Calculated properties

* Zr4Pd12H (P3m1), no spin: DFT (r2SCAN) average volume per atom 15 Å³/atom
* Ca2NdNi4 (R-3m): DFT (r2SCAN) (remark: 4f moments left out; the magnetic order is undecided) maximum local magnetic moment 0.32 μ_B, magnetisation μ0M 0.00 T, modulus of the electron spin polarization P(EF) 0.0 %, energy of the lowest non-ferromagnetic order relative to the ferromagnetic state -2 meV per magnetic atom
* Be5Al3B4H (R3m), no spin: DFT (r2SCAN) average volume per atom 9 Å³/atom
* CsCl-type LaAg (Pm-3m), (210) face: DFT (r2SCAN) γ_surf 1.0 J/m²
* Pa2Ni6Ir2P (Amm2), (010) face: RPBE N adsorption energy (RPBE) -1.11 eV
* KSmSe2 (R-3m): hybrid DFT (HSE06) (remark: 4f levels left out) calculated Eg^dir 3.34 eV
* ⅔ CN + ⅓ CH3 on the C face of 3C-SiC(111) at +0.8% strain: DFT-PBEsol (remark: counted from the hydrogen-terminated face) surface stress change Δτ -2.68 N/m
* WSe2 grown at 1000 °C (anion share 0.75) with Ta at a doping level of 10^20.6 cm⁻³: VASP (PBEsol) (remark: an upper limit) log10 of the compensating charge concentration in cm⁻³ 12
* CsSrPd3Sb3 (Pmmm): r2SCAN+rVV10 formation energy from the elements -0.6 eV/atom
* TlBiCl6 (C2/m), (100) face: vdW-DF3-opt2 ionization potential (IP) 7.8 eV
* Si: silicon with 2 Cu and 1 H added, in charge state −1, structure 34ed9f: our DFT code (PBEsol) relative energy (starting structure = 0) -0.71 eV
* indium iodate (P63): HSE06+D3 calculated Eg 5.0 eV
* NaBiNi2O6 (P312): DFT (r2SCAN) formation energy from the elements -1.1 eV/atom
* TlMgCl3 (Pnma): r2SCAN+rVV10 net spin moment 0.0 μB/atom
* Lu2MgOs (Fm-3m), (100) surface: r2SCAN+rVV10 electron work function 3.3 eV
* LiCrGeO4 (Imma): r2SCAN+U calculated Eg^dir 3.59 eV
* KLaBe3O5 (P321), (0001) surface: r2SCAN+rVV10 γ_surf 0.3 J/m²
* VMn (P4/nmm): DFT-PBE net spin moment 0.0 μB/atom
* LaBi2SbO6 (P21): DFT (r2SCAN) average volume per atom 18 Å³/atom
* 10^20.11 cm⁻³ Ga-doped Si–8 at.% Ge grown at a temperature of 800 °C: our DFT code (r2SCAN) (remark: in holes, at the solubility limit) base-10 logarithm of the doping limit per cm³ 20.03
* RaCaSbH (P4/nmm): DFT (r2SCAN) net spin moment 0.0 μB/atom
* 650 °C-grown InSe + 40% GaSe alloy (anion share 0.89, Cd dopant at 10^16.7 atoms/cm³): VASP (PBEsol with hybrid band edges) (remark: an upper limit) log₁₀(p/cm⁻³) 0.0000
* MnP-type cobalt monophosphide, (011) face: RPBE H adsorption energy (RPBE) -0.08 eV, S adsorption energy (RPBE) -0.10 eV, RPBE adsorption energy of H relative to that of S 0.02 eV
* CdTe, doped with 10^18.3 cm⁻³ P, grown at 1000 °C with anion share 0.2: HSE (33% exact exchange) defect energies in mass action (remark: in holes, at the solubility limit) base-10 logarithm of the doping limit per cm³ 18.77
* Ba2TeI2 (P-3m1), (0001) face: r2SCAN+rVV10 γ_surf 0.1 J/m²
* MgPtGa (Pnma): DFT (r2SCAN) density ρ 9.53 g/cm³, energy above the convex hull of competing phases -27 meV atom⁻¹, cohesion energy 4.19 eV/atom, electronic DOS g(EF) 0.31 per eV per atom
* NiCuSb2 (Pnnm): DFT (r2SCAN) net spin moment 0.0 μB/atom
* copper(II) selenide (P-3m1), (0001) face: DFT (r2SCAN) γ_surf 0.2 J/m²
* ⅓ Cl + ⅓ F + ⅓ H on diamond (111) at +3% strain: hybrid DFT (HSE06) ionization potential 6.83 eV, electron affinity 1.70 eV
* Zn2SiSe4 (I-4): hybrid DFT (HSE06) calculated Eg^dir 2.82 eV
* Ca2GaTaO6 (P21/c): DFT (r2SCAN) B0 185 GPa
* Cd2Zr3Se8 (R-3m): r2SCAN+rVV10 average volume per atom 26 Å³/atom